DFT results

Calculations on an N vacancy near the interface of pseudomorphic Al0.5Ga0.5N on GaN(0001) (GaN (0001) Ga-face against Al0.5Ga0.5N, interface 1, 6.1 Å into Al0.5Ga0.5N, site bonded to 2 Al + 2 Ga) with TASK (remark: one site in one model; one charge is only metastable; the same calculation in HSE06 missed its lab check) yield an energy of the +3/+1 transition level relative to the valence-band edge of GaN of -0.01 eV, an energy of the +2/+1 transition level relative to the valence-band edge of GaN of -0.10 eV and an energy of the 0/-1 transition level relative to the valence-band edge of GaN of 3.22 eV.
Calculations on chlorine trapped by the oxygen vacancy in ruthenium(IV) oxide (RuO2) (P4_2/mnm) with RPBE on rescaled r2SCAN geometries (remark: not checked against measurements; run without spin, though r2SCAN would give the crystal moments) yield a log₁₀(N_vac/N_host) for a trapped Cl fraction of 0.5 at T = 100 °C of -78.6, a log₁₀(N_vac/N_host) for a trapped Cl fraction of 0.5 at T = 400 °C of -43.5 and a log₁₀(N_vac/N_host) for a trapped Cl fraction of 0.5 at T = 800 °C of -27.2.
Calculations on a shorted capacitor of wurtzite Al0.67Sc0.33N (0001) on Pt(111) and under Nb-ended NbN(111) (8 cation planes thick, ordered alloy with zigzag chains of the rarer cation, fcc Pt and rock-salt NbN strained to fit the film, abrupt single-domain model) with r2SCAN+rVV10 (remark: not checked against measurements; the top electrode is strained by up to 5.0%) yield an areal energy difference ΔE/A (polarised up minus polarised down) of 2.26 J/m² and a first-order estimate of the voltage applied to the top electrode for equal stability of both polarities of -1.10 V.
Calculations on Sb interstitial in hydrogenated amorphous silicon (a-Si:H, 10 at.% H) (E_F = E_CBM − E_g/2) with r²SCAN (remark: not checked against measurements; a learned potential made the glass; no lower charge was tried; the cell was lower at charge 0, which isn't counted) yield a preferred charge state of -1 e.
Calculations on an O atom (bonded to 1 In, 1 Ga and 1 Zn; 3.79 Å from the defect) at an O vacancy holding two H (charge +2; as one H on metal and a hydroxyl; the missing O was bonded to 2 Ga and 1 Zn; nearest metals Ga at 1.8 Å, Ga at 1.9 Å, Zn at 2.6 Å, Zn at 3.2 Å and Ga at 3.4 Å) in amorphous In-Ga-Zn oxide (In:Ga:Zn = 1:3:6) with LAK on r2SCAN geometries (remark: such values missed their lab check; a learned potential made the glass) yield a ¹⁷O NMR quadrupolar coupling parameter C_Q of 3.38 MHz.
Calculations on the aqueous cleavage of the In-O bond of In(OH)2(H2O)-OSn(OH)3 (a cluster model of an oxide of In, Ga, Zn or Sn, such as IGZO or ITO) by F⁻ (3 additional explicit waters, etchant concentration 1 mol/L, via initial coordination of the entering group to the metal) with ωB97M-V/SMD//B3LYP-D4 (remark: this method missed its lab check; the change with temperature is unreliable; the metal has fewer neighbors than in many solids, so may react far more easily than its film; the metal may hold too few waters; ωB97M-V's barriers on metals are below measured ones; forms with a further bridge, which can be much lower, were left out) yield a Gibbs free energy barrier at 80 °C (largest rise from the reactants or any preceding minimum) of 43.2 kJ mol⁻¹ and a lg(k/s⁻¹) per bond from Eyring theory at 80 °C and c(etchant) = 1 mol/L of 6.5.
Calculations on a Hf atom (bonded to 4 O, and to Ru of the surface) of intact adsorbed Hf(OtBu)4 on bare Ru(0001) surface (adsorbed at an areal density of 0.63/nm²) with r2SCAN on r2SCAN+rVV10 geometries yield a ground-state Bader charge of Hf of 2.28 e, a Bader atomic charge q(Hf) in the core-hole final state, hole charge counted of 2.11 e and a number of electrons gained by the adsorbate on core-hole formation from Bader analysis, which overestimates the charge transfer of 1.01.
Calculations on a C-for-O substitution next to a Mg-for-Al substitution (CO–MgAl) in alpha-aluminum oxide (R-3c) (charge 0, spin 1/2, about C1 symmetry, nucleus: O with 3 Al at 1.82 to 2.06 Å and 1 Mg at 2.05 Å, 2.54 Å from the atom with the most spin) with DD-PBE0 on HSE06 geometries yield an a_iso(¹⁷O) of -29.2 MHz, an anisotropic ¹⁷O hyperfine coupling constant b (A∥ = a + 2b) of -9.03 MHz, an oxygen-17 quadrupole coupling constant (QCC) of 2.41 MHz and a Voronoi spin population of the atom of 0.054 electrons.